Task: estimate the r2SCAN result for Ta3WOs (space group I4mm).
Answer: density 18.29 g/cm³, energy relative to the most stable decomposition products 34 meV atom⁻¹, energy of cohesion 8.25 eV per atom and D(E$_{F}$) 0.28 per eV per atom

Q: What does r2SCAN give for ScAlCTe (space group Pna21) (remark: without LO-TO splitting)?
A: The top zone-centre optical mode is 798 cm-1.

Q: What does r2SCAN give for monoclinic Nb$_{3}$Ta$_{2}$Cs$_{5}$O$_{10}$F$_{10}$ (space group Cm)?
A: The maximum thickness-extensional electromechanical coupling k_t² is 31.3 %, the d$_{33}$,max is 46.7 pC/N, the highest longitudinal piezoelectric stress constant is 4.02 C/m2, the maximum effective transverse piezoelectric coefficient e$_{31}$,f is 3.03 C/m2, the maximum longitudinal piezoelectric voltage coefficient is 97.0 mV m/N and the highest thin-film figure of merit for energy harvesting (e31,f²/ε) is 20.2 GPa.

Task: estimate the r2SCAN, of the electrons alone, at long wavelengths result for cubic Cu$_{3}$Sc$_{3}$Sb$_{4}$ (space group I$\bar{4}$3d).
Answer: birefringence δ 0.000 and refractive index (RI) 5.440

Task: estimate the Boltzmann equation in r2SCAN, with Ge's mass set to 28.1 result for tetragonal GeSi$_{3}$C$_{4}$ (space group I$\bar{4}$2m) (temperature: 300, grain: 20, mass of: Ge, mass: 28.1).
Answer: Tr(κ$_{ph}$)/3 at room temperature from the phonon Boltzmann equation at the r2SCAN level, with one atomic species assigned a different mass 360.73 W/mK, maximum directional κ$_{L}$ at room temperature from the r2SCAN phonon Boltzmann transport equation with one element's mass modified 372.56 W/mK, lowest directional κ$_{L}$ at room temperature (r2SCAN, phonon BTE, mass of one element altered) 337.07 W/mK, lattice thermal conductivity anisotropy κ$_{max}$/κ$_{min}$ at room temperature with one element's mass changed (BTE, r2SCAN) 1.11, isotopically pure average lattice thermal conductivity at room temperature (r2SCAN, BTE, one element's mass changed) 426.61 W/mK and mean fractional linewidth ⟨Γ/ω⟩ at room temperature from the phonon BTE (r2SCAN, one element assigned a different mass) 0.13 %

Measurements on CoSi2 (Fm-3m) find a resistivity of 17.2 μΩ cm (single crystal, 298 K, high residual resistivity from defects).
Task: estimate the phonons alone in r2SCAN, at 300 K result for CaF2-type cobalt disilicide (spin-orbit: if heavy).
Answer: intrinsic (phonon-limited) resistivity ρ at room temperature 9.02 uOhm cm and conduction-electron mean free path at room temperature calculated with r2SCAN plus any correction for spin-orbit interaction 11.0 nm

Q: What does r2SCAN give for Th3P4-type Th$_{3}$Sb$_{4}$?
A: The density is 9.26 g/cm³, the energy relative to the most stable decomposition products is -88 meV atom⁻¹ and the energy of cohesion is 5.09 eV per atom.

Task: estimate the HSE06+D3 result for orthorhombic indium oxybromide (space group Pmmn).
Answer: formation energy per atom -1.4 eV per atom